Calculated properties

Within rev-vdW-DF2, an ordered monolayer of the carboxylic acid C3H6O2 (R-COOH → RCOO* + H*, R = ethyl, H* on a surface anion) on bare α-Al2O3(0001) (2.56 molecules per nm², 1 per cell) is found to have a mean number of bonds to the surface of 1 per molecule and a bond length from the molecule's O to the surface's Al of 1.80 Å.